{"formula": "amorphous InGaZnO4 of low density (5.53 g/cm³)", "case": "O atom (bonded to 1 In and 2 Ga; 2.76 Å from the defect) (the lower in coupling of 2 such) at an O vacancy holding two H (charge +2; as one H on metal and a hydroxyl; the missing O was bonded to 2 In, 1 Ga and 1 Zn; nearest metals Ga at 1.7 Å, Zn at 2.0 Å, In at 2.6 Å, In at 2.9 Å and Ga at 3.1 Å)", "xc": "LAK on r2SCAN geometries", "remark": "such values missed their lab check; a learned potential made the glass", "¹⁷O NMR quadrupolar coupling parameter C_Q [MHz]": 5.13}
{"formula": "SiBr2Cl–TiSi2(131) adsorption system (Strukturbericht C54 substrate, Si/Ti termination, Miller indices in the a < b < c setting)", "xc": "rev-vdW-DF2", "shortest adsorbate-to-substrate Si–Ti bond distance [Å]": 2.54, "shortest Si(adsorbate)–Si(surface) bond length [Å]": 2.84, "shortest adsorbate-to-substrate Br–Ti bond distance [Å]": 2.53, "intra-adsorbate Cl–Si bond length [Å]": 2.09, "longest Si–Br bond in the adsorbed species [Å]": 2.61}
{"formula": "4H-CSi", "case": "F_C center, 4H polytype, charge +3, on the C site with 4 Si at 1.88 to 1.90 Å, atom: C with 4 Si at 1.81 to 1.94 Å, 3.2 Å from the defect", "xc": "r2SCAN ΔSCF", "remark": "such values missed their lab check", "C 1s binding energy shift with respect to the corresponding site in the pristine bulk [eV]": 1.47, "C 1s BE shift referenced to the mean over C sites in the pristine host [eV]": 1.44, "C 1s BE shift due to initial-state effects, relative to the same lattice site in the pristine bulk [eV]": 1.51, "final-state term of the C 1s CLS (referenced to the equivalent site in the defect-free bulk) [eV]": -0.04}
{"formula": "otherwise hydrogen-covered germanium (110) surface", "case": "reaction Si4H10(g) → Si2H5* + Si2H5* (dissociative adsorption) at two bonded surface atoms (bare Ge and bare Ge), 1.36 nm² cell", "xc": "HSE06-D3(BJ)//r2SCAN+rVV10", "remark": "r2SCAN+rVV10 missed its lab check on barriers", "transition-state energy relative to the adsorbed state [eV]": 0.82, "energy of the transition state above the separated reactants [eV]": -0.09, "activation energy of the reverse reaction [eV]": 2.34, "ΔE‡_overall, largest rise from any state to a subsequent one [eV]": 0.82}